Calculated properties

- initially bare Si(100), with buckled dimers (p(2×2)), then modified (added Br: 5.1 per nm²), recoil ejection of SiBr from the surface, kick along the outward normal to the group SiBr as a whole, which has 3 Si-Si bonds to the surface and whose Si lies 2.10 Å below the highest atom, 1.18 nm² cell at 0 K, one trajectory after a recoil of 17.2 eV: r2SCAN molecular dynamics F_restoring on SiBr at t = 77.57 fs 0.72 eV/Å, F_restoring on SiBr at t = 90.94 fs 0.32 eV/Å, F_restoring on SiBr at t = 102.69 fs 0.13 eV/Å
- HfSSe/HfS2 van der Waals bilayer in AbC AbC stacking, upper HfSSe layer with Se facing HfS2, S facing vacuum and Hf in between, atomic planes listed from the bottom, A/B/C for anions, layers strained to share one in-plane unit cell: DFT-LDA (remark: not checked against measurements) energy of the valence band top measured from the vacuum level above -5.744 eV, conduction band edge with respect to the vacuum level above the slab -5.411 eV
- wurtzite GaN in P6_3mc, vacancy-As pair (V_N–As_N), total magnetic moment 1 μB for q = +2 and 0 μB for q = +1: HSE06 hybrid DFT (remark: one charge is never the lowest (negative U)) double donor level (+2/+1) above Ev 0.45 eV, double donor level (+2/+1) below Ec 2.77 eV
- amorphous In-Zn-O with In:Zn = 1:3, O atom (bonded to 1 In and 3 Zn; 3.40 Å from the defect) at an O vacancy with one H 3.2 Å away (charge -1; as H on metal; the missing O was bonded to 4 Zn; the metals nearest to the vacant site are Zn at 1.5 Å, Zn at 1.6 Å, Zn at 2.0 Å, Zn at 2.7 Å and Zn at 3.2 Å): HSE06 on r2SCAN geometries (remark: such values missed their lab check; a learned potential made the glass; it may ionize in a larger cell; metals trap two of the electrons, and in HSE06 such forms are almost never as stable as charge +1) electric quadrupole coupling constant C_Q of the O-17 nucleus 4.00 MHz
- initially bare Pd(111), after adsorbing 3.8 Cl per nm², removal of one surface atom as PdCl2(g), 0.79 nm² cell: rev-vdW-DF2//r2SCAN+rVV10 (remark: not checked against measurements; an upper bound; its electronic state is in doubt; r2SCAN+rVV10's magnetism here may be an artefact) E_removal (easiest site found, any ligands from the surface) 5.35 eV
- [Al(CH3CH(CH2)CH3)2Cl] adsorbed on the RuAl(110) slab with both Al and Ru in its terminating layer: RPBE//rev-vdW-DF2 (remark: the same calculation in rev-vdW-DF2 missed its lab check) adsorption energy, with more negative values meaning stronger binding -0.54 eV, energy of formation from Al(s), CH4(g), HCl(g) and H2(g) 4.71 eV
- m-ZrO2, vacancy-Ge pair (V_O–Ge_Zr), charge +1, spin 1/2, on the O site with 3 Zr at a mean 2.09 Å, about C1 symmetry, nucleus: O with 1 Ge at 1.96 Å and 2 Zr at 2.09 to 2.11 Å, 1.96 Å from the atom with the most spin: HSE06 hybrid DFT (remark: this charge is never the stable one) ¹⁷O A-tensor eigenvalue of smallest magnitude -40.6 MHz, intermediate-magnitude principal value of the ¹⁷O hyperfine tensor -40.7 MHz, largest-magnitude principal value of the ¹⁷O hyperfine tensor -93.3 MHz, A_iso^core(¹⁷O) 14.2 MHz
- trigonal Al3Ni2 in P-3m1, vacancy-mediated migration of In, from substitutional In on the Ni sublattice plus an Ni vacancy, the most stable pair having In on an Al site: optB86b-vdW on r2SCAN geometries (remark: not checked against measurements; the host rearranges differently round the pair and the lone vacancy) Eb(solute–vacancy), with Eb > 0 for attraction 0.86 eV
- 6-layer stack of BN in Ab Bc Ca Ab Ca Ab stacking, site letters run upward through the stack, cations lowercase and anions uppercase: optB86b-vdW (remark: not checked against measurements) interplanar spacing across the van der Waals gap between layers 1 and 2 from the bottom 3.258 angstrom, interplanar spacing across the van der Waals gap between layers 2 and 3 from the bottom 3.250 angstrom, interplanar spacing across the van der Waals gap between layers 3 and 4 from the bottom 3.249 angstrom, interplanar spacing across the van der Waals gap between layers 4 and 5 from the bottom 3.247 angstrom, interplanar spacing across the van der Waals gap between layers 5 and 6 from the bottom 3.255 angstrom
- interstitial oxygen near the SiO2-on-Si0.75Ge0.25(110) interface, Si0.75Ge0.25 strained to Si, Si0.75Ge0.25 side of interface 1, 1.8 Å in, coordinated by 2 Si when charged 0 and by 2 Si when charged -2: HSE06 hybrid DFT (remark: one site in one model; one charge is only metastable; this method missed its lab check) (0/-1) charge transition level above the VBM of Si0.75Ge0.25 2.54 eV, thermodynamic transition level (0/-1), energy below the conduction band edge of Si0.75Ge0.25 -1.64 eV, thermodynamic charge-state transition energy (0/-1) measured from the valence band top of amorphous SiO2 6.35 eV, energy from the 0/-1 transition level up to the amorphous SiO2 CBM 1.12 eV, (0/-2) charge transition level above the VBM of Si0.75Ge0.25 1.89 eV, thermodynamic transition level (0/-2), energy below the conduction band edge of Si0.75Ge0.25 -1.00 eV
- Al2O3 on cation-terminated In0.5Ga0.5As(001), O atom (bonded to 3 Al at 1.77 to 1.80 Å; 2.2 Å from the defect's centre; 2.7 Å into the amorphous Al2O3 from the interface) at an O vacancy (charge +2; 1.7 Å into the amorphous Al2O3 from the interface) in a stack: PBEsol ΔSCF on HSE06 geometries (remark: atoms' shifts narrowly missed their lab check; one small model of the interface; the alloy is an ordered stand-in) O 1s chemical shift relative to the same atom in the absence of the defect 1.81 eV, ΔEB^initial(O 1s) vs. the same atom without the defect 1.77 eV, final-state contribution to the O 1s core-level shift relative to the same atom without the defect 0.04 eV
- the aqueous cleavage of the Ge-O bond of Ge(OH)-OGeOH (a cluster model of GeO) by HF2⁻, 3 further explicit waters, etchant at 1 mol/L, associative path: B3LYP-D4/C-PCM (remark: this method missed its lab check) rise in G at 25 °C evaluated between the same two points as the ωB97M-V barrier 52.2 kJ mol⁻¹
- MgZnO2 (Pmc21) with Sb on 3.12% of the Mg sites (6.6×10²⁰ cm⁻³), ordered alloy, periodic array of neutral dopants, at the undoped r2SCAN lattice: r2SCAN meta-GGA (remark: the same calculation in HSE06 missed its lab check) relative shift in the optical (conductivity) effective mass caused by the spin–orbit interaction (undoped host, rigid-band model, matched electron concentration) 0.0 %
- w-AlN, Li-C pair (Li_Al–C_N), charge -2, spin 1/2, about C3v symmetry, nucleus: Al with 4 N at 1.87 to 1.90 Å, 4.25 Å from the atom with the most spin, mean of 6 alike: HSE06 hybrid DFT (remark: the isotropic part lacks core polarization) ²⁷Al principal hyperfine constant Aii (smallest in magnitude) 0.50 MHz, aluminum-27 A-tensor principal value ranked second by magnitude 0.93 MHz, aluminum-27 A-tensor principal value with the largest magnitude 1.86 MHz
- hexagonal VSi2 in P6_222, isolated [2-1-10] nanowire with a diameter of 1.17 nm, made, 39 atoms per unit cell, composition V13Si26: RPBE on rescaled r2SCAN geometries (remark: not checked against measurements; partly reconstructed from the ideal cut) formation energy per atom relative to the parent bulk crystal at 0 K 0.537 eV per atom, (E − E_bulk)/A at 0 K (A the nominal surface area) 1.97 J/m²
- the reaction cyclo[CH(SiCl2)CHCHCHCH]* → (Cp)* + SiCl2* on Si/Ti-terminated Ti5Si3(0001): harmonic transition-state theory on rev-vdW-DF2 (remark: this method missed its lab check on barriers; the program warned about an electronic state; the saddle has no imaginary mode on a rigid slab; the barrier may be too low, as DFT didn't follow the whole path) log10 of the rate constant of the forward reaction in s⁻¹ at 200 °C 11.4, log10 of the rate constant of the forward reaction in s⁻¹ at 300 °C 11.6, log10 of the rate constant of the forward reaction in s⁻¹ at 400 °C 11.8, log10(k_rev/s⁻¹) at 300 °C, per site at unit coverages 1.4
- bixbyite In2O3 in Ia-3, Cd on In's site, charge +1, spin 1, on the In site with 6 O at a mean 2.19 Å, about C2 symmetry, nucleus: In with 6 O at 2.13 to 2.22 Å, 4.33 Å from the atom with the most spin, mean of 2 alike: DD-PBE0 on HSE06 geometries (remark: a lower, rearranged state exists) CQ(¹¹⁵In) -108 MHz, N↑ − N↓ in the atom's Voronoi cell -0.001 electrons
- bare MgO(100), reaction MgCl2* + PEt3(g) → MgCl2(PEt3)* at a top Mg atom (originally bonded to 5 O), 1.41 nm² cell: rev-vdW-DF2//r2SCAN+rVV10 (remark: not checked against measurements; a state may be metastable) ΔE_rxn for the ligand-uptake step -0.83 eV
- CHCC(O)CHCHCC adsorbed on Rh(100): rev-vdW-DF2 Bader charge on the adsorbate (net) -0.97 e, adsorbate-induced work function change, one adsorbate per 1.16 nm² 0.06 eV, highest-frequency harmonic mode of the adsorbate 3028 cm⁻¹
- Cu in Fm-3m, cleavage through a sheet of interstitial H in the (100) plane, 3.92 H per nm² or 1 per 4 primitive cells of the plane, neutral cell, cut between atomic planes 1.79 Å apart: r2SCAN meta-GGA change in relaxed work of separation per H atom (bulk-to-surface segregation energy, negative if embrittling) -0.69 eV, relative change in relaxed work of separation with respect to the pure crystal -12.4 %
- Re_In point defect in suspended monolayer InSe: HSE06 hybrid DFT most stable charge state for EF at midgap 0.00 e, most positive stable charge state 1 e, most negative stable charge state -1 e
- tetragonal AlGaSb2 in P-4m2, interstitial Ag (Ag_i), ordered alloy: r2SCAN+rVV10 (remark: the guest may have taken a host atom's site) distance between Ag and its nearest neighbor Ga in the -1 charge state 2.55 angstrom
- perovskite superlattice with BaTiO3 and BaZrO3 layered parallel to the (001) plane, 1:1 layering, zero stress, Amm2: HSE06 on r2SCAN+rVV10 geometries (remark: not checked against measurements) calculated band-gap energy 4.33 eV
- the reaction CH3CH2OH* → CH3CHOH* + H* on Ir(111) precovered with 1.9 (Cp) per nm², 1.61 nm² cell: RPBE//rev-vdW-DF2 (remark: the layer has a lower arrangement that the search missed; it binds differently on the clean surface; the clean surface's cell may differ in width) TS energy shift, covered minus clean surface, gas-referenced 0.29 eV
- α-Al2O3 in R-3c, O-Si pair (O_i–Si_Al), charge 0, spin 1/2, about C1 symmetry, nucleus: Al with 7 O at 1.87 to 2.15 Å, 1.87 Å from the atom with the most spin: r2SCAN on HSE06 geometries (remark: this charge is never the stable one) ²⁷Al CQ 2.21 MHz, N↑ − N↓ in the atom's Voronoi cell -0.006 electrons
- reaction CO* → C* + O* on Ru/Si-terminated CsCl-type RuSi(110) precovered with 14.4 Si per nm², 0.97 nm² of surface per periodic cell: r2SCAN+rVV10//rev-vdW-DF2 (remark: the same calculation in rev-vdW-DF2 missed its lab check on clean surfaces' barriers; an adsorbed state may be short-lived; the surface itself rearranges) activation energy from the adsorbed reactant 1.11 eV
- a single Mn adatom on monolayer MoTe2: rev-vdW-DF2 (remark: the same calculation in r2SCAN+rVV10 missed its lab check on barriers; a closer site of lower spin may have been missed) minimum activation energy for surface diffusion by hopping 0.188 eV
- amorphous In-Ga oxide (In:Ga = 3:1), Ga atom (neighbours O at 1.89, 1.89, 1.91 and 1.99 Å; H at 1.86 Å; nearest metal In at 3.10 Å; 1.86 Å from the defect) at an O vacancy holding two H (charge +2; as one H on metal and a hydroxyl; the missing O was bonded to 3 In and 1 Ga; nearest metals Ga at 2.0 Å, In at 2.1 Å, In at 2.2 Å, In at 2.4 Å and In at 3.6 Å): r2SCAN ΔSCF (remark: not checked against measurements; a learned potential made the glass; without the cell's charged background, about 0.2 eV higher per unit of positive charge) Ga 2p XPS binding energy shift vs. the mean over Ga atoms in the defect-free film 0.28 eV
- orthorhombic HfO2 in Pca2_1, O-Si pair (O_i–Si_Hf), charge -1, spin 1/2, about C1 symmetry, nucleus: Hf with 8 O at 2.12 to 2.44 Å, 2.26 Å from the atom with the most spin: HSE06 hybrid DFT (remark: this charge is never the stable one; the electron may be partly the host's own) N↑ − N↓ in the atom's Voronoi cell -0.011 electrons, spin-up minus spin-down p occupation in the atom's PAW sphere -0.001 electrons, d-orbital spin population in the atom's PAW sphere -0.010 electrons
- alpha-quartz SiO2 in P3221, C on O's site next to a vacancy of O, net spin 1 μB at charge +3 and 0 μB at charge +2, in a metastable form at charge +2: r2SCAN meta-GGA (remark: one charge is never the lowest (negative U); a lower electronic state was found; the pair isn't bound at some charges; an unsure charge correction; one vibration describes it poorly; such values missed their lab check) dimensionless Huang–Rhys coupling constant S for the defect relaxing in charge state +3 from its charge +2 geometry 49, effective vibrational quantum ħΩ at charge +3 along the generalized coordinate Q between charge states +3 and +2 41 meV, dimensionless Huang–Rhys coupling constant S for the defect relaxing in charge state +2 from its charge +3 geometry 61, effective vibrational quantum ħΩ at charge +2 along the generalized coordinate Q between charge states +3 and +2 31 meV, 0 K emission peak width (FWHM) for capture of a CBM electron by the +3 charge state 0.53 eV
- cubic TiRu in Pm-3m, Ag-on-Ti substitution (Ag_Ti): optB86b-vdW on r2SCAN geometries (remark: not checked against measurements; may not be converged with the cell's size) heat of solution of silver (references: bulk Ag and bulk Ti) 2.42 eV
- cubic diamond (C), Ni substitutional (Ni_C), in the q = +2 charge state: r2SCAN meta-GGA (remark: such values missed their lab check; one k-point can split like atoms by about 0.3 eV) C 1s BE(defective) − BE(pristine), initial state only, 3-atom mean for the lower-valued of 2 kinds of site at 1.8 Å from the defect centre 1.82 eV, initial-state ΔEB(C 1s) w.r.t. perfect crystal (one atom at r = 1.8 Å from defect center, higher-valued of 2 site types at this r) 1.88 eV, initial-state EB(defective) − EB(pristine) for C 1s, averaged over 9 atoms 2.5 Å from the defect center 1.70 eV, initial-state EB(defective) − EB(pristine) for C 1s, averaged over 2 atoms 2.6 Å from the defect center 1.68 eV